We ran r2SCAN with a full core hole on a hydroxyl's O at interstitial H (charge +1) in a-Ga-Zn-O (cation ratio Ga:Zn = 1:5) (remark: such values missed their lab check; a learned potential made the glass; some sites include a lasting rearrangement of the glass) and found that its mean shift of the O K-edge absorption onset relative to the same atom in the defect-free structure (28 sites) is 1.69 eV, its ΔE_onset (O K-edge XAS, same atom with defect minus without, min over 28 sites) is 1.00 eV, its edge-onset shift ΔE in the O K-edge absorption spectrum versus the same atom in the defect-free host, highest of 28 sites is 2.12 eV, its SD (1σ) of the shift in O K-edge XANES onset energy over 28 sites is 0.28 eV, its mean shift of the O K-edge absorption onset for the 5 sites coordinated by 1 Ga and 2 Zn, relative to the same atom in the defect-free structure is 1.57 eV and its O K-edge XANES onset-energy shift relative to the defect-free host at the same atom, averaged over the 19 sites coordinated by 3 Zn is 1.72 eV.

We ran r2SCAN with half a core hole on an O atom (neighbours Zn at 1.89 Å (which has 4 O), Zn at 1.90 Å (4 O), In at 2.19 Å (5 O); 3.12 Å from the defect) at an O vacancy (charge 0; the missing O was bonded to 2 In and 2 Zn; nearest metals Zn at 1.5 Å, Zn at 1.6 Å, In at 2.3 Å, In at 2.6 Å and Zn at 2.9 Å) in a-In-Zn-O (cation ratio In:Zn = 1:2) (remark: such values missed their lab check; a learned potential made the glass) and found that its shift in the O K-edge absorption threshold with respect to the same atom without the defect is -0.47 eV and its O K-edge absorption centroid shift relative to the same atom without the defect is 0.06 eV.

We ran r2SCAN with a full core hole on an O atom (of a hydroxyl; neighbours Zn at 2.04 Å (which has 6 O), Zn at 2.06 Å (4 O), In at 2.24 Å (6 O); H at 0.975 Å; 0.98 Å from the defect) at interstitial H (charge +1; as a hydroxyl; nearest metals Zn at 2.4 Å, Zn at 2.5 Å, Ga at 2.6 Å, In at 2.8 Å and Zn at 2.8 Å) in amorphous InGaZnO₄ cooled from the melt at 270 K/ps (remark: such values missed their lab check; a learned potential made the glass; includes a lasting rearrangement of the glass) and found that its shift in the O K-edge absorption threshold with respect to the same atom without the defect is 1.94 eV and its O K-edge absorption centroid shift relative to the same atom without the defect is 0.88 eV.

We ran LAK with a full core hole on r2SCAN geometries on an O atom (of a hydroxyl; neighbours Ga at 1.88 Å (which has 4 O), Ga at 1.90 Å (4 O); H at 1.003 Å; 1.0 Å from the defect) at interstitial H (charge +1; as a hydroxyl; nearest metals Ga at 2.4 Å, Ga at 2.5 Å, Zn at 2.8 Å, Zn at 2.8 Å and Ga at 3.0 Å) in a-Ga-Zn-O (cation ratio Ga:Zn = 1:1) (remark: such values missed their lab check; a learned potential made the glass) and found that its shift in the O K-edge absorption threshold with respect to the same atom without the defect is 2.70 eV and its O K-edge absorption centroid shift relative to the same atom without the defect is 1.22 eV.

When an O atom (neighbours Ga at 1.83 Å (which has 4 O), Ga at 1.90 Å (3 O), Zn at 1.99 Å (4 O); 3.01 Å from the defect) at an O vacancy (charge 0; the missing O was bonded to 2 Ga and 1 Zn; nearest metals Ga at 1.6 Å, Ga at 1.8 Å, Zn at 2.5 Å, Ga at 3.0 Å and Ga at 3.3 Å) in amorphous Ga-Zn oxide (Ga:Zn = 5:1) is calculated with r2SCAN with a full core hole (remark: such values missed their lab check; a learned potential made the glass), the shift in the O K-edge absorption threshold with respect to the same atom without the defect is -0.56 eV and the O K-edge absorption centroid shift relative to the same atom without the defect is 0.07 eV.

We ran LAK with a full core hole on r2SCAN geometries on an O atom (neighbours Ga at 1.81 Å (which has 4 O), Ga at 1.92 Å (3 O), In at 2.12 Å (5 O); 2.17 Å from the defect) at an O vacancy (charge 0; the missing O was bonded to 4 Ga; nearest metals Ga at 1.3 Å, Ga at 1.6 Å, Ga at 2.3 Å, Ga at 2.3 Å and Ga at 3.4 Å) in a-In-Ga-O (cation ratio In:Ga = 1:5) (remark: such values missed their lab check; a learned potential made the glass) and found that its shift in the O K-edge absorption threshold with respect to the same atom without the defect is -0.10 eV and its O K-edge absorption centroid shift relative to the same atom without the defect is -0.67 eV.

We ran r2SCAN with half a core hole on an O atom (of a hydroxyl; neighbours Ga at 1.93 Å (which has 5 O), Zn at 2.08 Å (5 O), Zn at 2.16 Å (5 O); H at 0.973 Å; 0.97 Å from the defect) at interstitial H (charge +1; as a hydroxyl; nearest metals Zn at 2.4 Å, Ga at 2.4 Å, Ga at 2.5 Å, Zn at 2.6 Å and Ga at 2.7 Å) in a-Ga-Zn-O (cation ratio Ga:Zn = 2:1) (remark: such values missed their lab check; a learned potential made the glass) and found that its shift in the O K-edge absorption threshold with respect to the same atom without the defect is 2.31 eV and its O K-edge absorption centroid shift relative to the same atom without the defect is 1.06 eV.

When an O atom (neighbours Ga at 1.91 Å (which has 4 O), Ga at 1.92 Å (4 O), In at 2.26 Å (5 O); 1.64 Å from the defect) at an O vacancy (charge +2; the missing O was bonded to 3 Ga; nearest metals Ga at 1.9 Å, Ga at 2.1 Å, Ga at 2.4 Å, Ga at 3.1 Å and In at 3.3 Å) in a-In-Ga-O (cation ratio In:Ga = 1:2) is calculated with r2SCAN with a full core hole (remark: such values missed their lab check; a learned potential made the glass), the shift in the O K-edge absorption threshold with respect to the same atom without the defect is 0.82 eV and the O K-edge absorption centroid shift relative to the same atom without the defect is -0.05 eV.

When an O atom (neighbours In at 2.07 Å (which has 4 O), In at 2.11 Å (5 O), In at 2.14 Å (5 O); 2.1 Å from the defect) at an O vacancy (charge +2; the missing O was bonded to 4 In; nearest metals In at 2.2 Å, In at 2.6 Å, In at 2.7 Å, In at 2.8 Å and In at 3.6 Å) in amorphous In2O3 is calculated with LAK with a full core hole on r2SCAN geometries (remark: such values missed their lab check; a learned potential made the glass; includes a lasting rearrangement of the glass), the shift in the O K-edge absorption threshold with respect to the same atom without the defect is 0.19 eV and the O K-edge absorption centroid shift relative to the same atom without the defect is -0.26 eV.

When an O atom (neighbours Zn at 1.98 Å (which has 4 O), Zn at 2.04 Å (4 O), In at 2.18 Å (5 O), In at 2.26 Å (5 O); 2.41 Å from the defect) at an O vacancy (charge +2; the missing O was bonded to 2 In and 1 Zn; nearest metals Zn at 2.2 Å, In at 2.6 Å, In at 2.6 Å, Zn at 2.9 Å and In at 3.1 Å) in amorphous In-Ga-Zn oxide (In:Ga:Zn = 3:1:2) is calculated with r2SCAN with half a core hole (remark: such values missed their lab check; a learned potential made the glass), the shift in the O K-edge absorption threshold with respect to the same atom without the defect is 0.16 eV and the O K-edge absorption centroid shift relative to the same atom without the defect is -0.12 eV.

When an O atom (neighbours Ga at 1.83 Å (which has 4 O), Ga at 1.87 Å (4 O), Ga at 1.91 Å (5 O); 3.2 Å from the defect) at an O vacancy (charge +2; the missing O was bonded to 3 Ga; nearest metals Ga at 1.8 Å, Ga at 2.1 Å, Ga at 2.4 Å, Ga at 2.8 Å and Ga at 3.3 Å) in Ga₂O₃ (amorphous) is calculated with r2SCAN with half a core hole (remark: such values missed their lab check; a learned potential made the glass; the structure isn't a minimum in HSE06; includes a lasting rearrangement of the glass), the shift in the O K-edge absorption threshold with respect to the same atom without the defect is 0.92 eV and the O K-edge absorption centroid shift relative to the same atom without the defect is 0.66 eV.

When an O atom (of a hydroxyl; neighbours Zn at 2.03 Å (which has 5 O), In at 2.27 Å (6 O), In at 2.36 Å (5 O); H at 0.984 Å; 0.98 Å from the defect) at interstitial H (charge +1; as a hydroxyl; nearest metals Zn at 2.5 Å, Zn at 2.6 Å, Zn at 2.6 Å, In at 2.6 Å and In at 2.8 Å) in a-In-Zn-O (cation ratio In:Zn = 1:1) is calculated with LAK with a full core hole on r2SCAN geometries (remark: such values missed their lab check; a learned potential made the glass), the shift in the O K-edge absorption threshold with respect to the same atom without the defect is 1.76 eV and the O K-edge absorption centroid shift relative to the same atom without the defect is 1.15 eV.